Computed values

Q: What does LDA give for nickel replacing iridium (Ni_Ir) in SrCaIr2Si2 in P4mm (1-in-8 replacement) (remark: doubtful: it includes the strain energy of another functional's geometry)?
A: The energy of substitution is 0.84 eV.

Task: estimate the r2SCAN result for fluorine replacing oxygen (F_O) in rutile-type RuO2 (1-in-16 replacement).
Answer: energy of substitution -0.73 eV

Q: What does rVV10 give for bromine replacing iodine (Br_I) (3-fold site) in PtPbBi6I12 in R-3 (1-in-24 replacement)?
A: The energy of substitution is -0.20 eV.

Task: estimate the OFR2 result for lithium replacing zinc (Li_Zn) in LaZnSi in P-6m2 (1-in-8 replacement) (remark: doubtful: it includes the strain energy of another functional's geometry).
Answer: energy of substitution 0.68 eV

Q: What does PET-OMAD-S (machine-learned potential) give for Zn substituting for Al in BaMg5Al2 in Immm (1 in 16)?
A: The energy of substitution is -0.08 eV.

Q: What does PBEsol give for manganese replacing titanium (Mn_Ti) (site 6 of 6) in Ti2CN in P3m1 (1-in-24 replacement)?
A: The energy of substitution is 3.61 eV.

Q: What does PBEsol give for lead replacing tin (Pb_Sn) in V3Sn in P4/mmm (1-in-8 replacement)?
A: The energy of substitution is 1.26 eV.

Task: estimate the SevenNet-0 (machine-learned potential) result for germanium replacing arsenic (Ge_As) (site 1 of 2) in Sc6P2As3Sb in P-1 (1-in-9 replacement).
Answer: energy of substitution 1.23 eV

Q: What does WC give for ruthenium replacing palladium (Ru_Pd) in A15 V3Pd in Pm-3n (1-in-8 replacement) (remark: doubtful: it includes the strain energy of another functional's geometry)?
A: The energy of substitution is -0.64 eV.

Q: What does r2SCAN give for Pt substituting for Ni in TiNiAl2 in P3m1 (1 in 9)?
A: The energy of substitution is -1.23 eV.

Task: estimate the HSE06+D3(BJ) result for bismuth replacing sulfur (Bi_S) (site 5 of 7) in Ta2W2S7Te in P3m1 (1-in-21 replacement).
Answer: energy of substitution 2.09 eV

Q: What does PBEsol give for a substitutional Rb impurity at the K site in Ir2K3O6 in R-3 (substitution level 1/12)?
A: The energy of substitution is 0.14 eV.

Task: estimate the r2SCAN+rVV10+SOC result for Ta substituting for Zr in ZrNi2Si2 in I4/mmm (1 in 5).
Answer: energy of substitution 1.78 eV

Task: estimate the HSE06 result for titanium replacing zirconium (Ti_Zr) in orthorhombic PbZrO3 (1-in-8 replacement).
Answer: energy of substitution 1.12 eV

Task: estimate the WC result for mercury replacing aluminum (Hg_Al) in AgAlS2 in P3m1 (1-in-9 replacement) (remark: doubtful: it includes the strain energy of another functional's geometry).
Answer: energy of substitution 3.61 eV

Q: What does SCAN+rVV10 give for tin replacing germanium (Sn_Ge) (site 2 of 5) in Ge5Si in P21 (1-in-20 replacement) (remark: doubtful: it includes the strain energy of another functional's geometry)?
A: The energy of substitution is 0.46 eV.

Task: estimate the r2SCAN+SOC result for antimony replacing tellurium (Sb_Te) (site 1 of 2) in SrSn2Te3 in C2/m (1-in-15 replacement) (remark: doubtful: it includes the strain energy of another functional's geometry).
Answer: energy of substitution 1.28 eV

Task: estimate the optB88-vdW result for Ge substituting for Ti in Ti3Pt in Pm-3n (1 in 24) (remark: doubtful: it includes the strain energy of another functional's geometry).
Answer: energy of substitution 0.12 eV

Task: estimate the WC result for lead replacing barium (Pb_Ba) in Ba2TiSnO6 in Fm-3m (1-in-8 replacement) (remark: doubtful: it includes the strain energy of another functional's geometry).
Answer: energy of substitution 4.31 eV

Q: What does PET-MAD-S 1.6 (machine-learned potential) give for aluminum replacing lead (Al_Pb) (site 3 of 5) in Pb5CdSe3Te3 in Pmm2 (1-in-10 replacement)?
A: The energy of substitution is 0.37 eV.

Q: What does TM give for tellurium replacing selenium (Te_Se) (site 1 of 2) in Pd3Se4 in R-3m (1-in-16 replacement) (remark: doubtful: it includes the strain energy of another functional's geometry)?
A: The energy of substitution is -0.09 eV.

Task: estimate the r2SCAN result for Pt substituting for Ag (4-fold site) in LaAg2Al2 in Cmme (1 in 12).
Answer: energy of substitution -1.82 eV

Q: What does HSE06 give for gallium replacing aluminum (Ga_Al) (next to 4 Pt) in Pt2CuAl3 in P-4m2 (1-in-12 replacement)?
A: The energy of substitution is 0.45 eV.

Task: estimate the PBEsol result for tantalum replacing niobium (Ta_Nb) (site 3 of 3) in Nb5V in C2/m (1-in-20 replacement).
Answer: energy of substitution 0.02 eV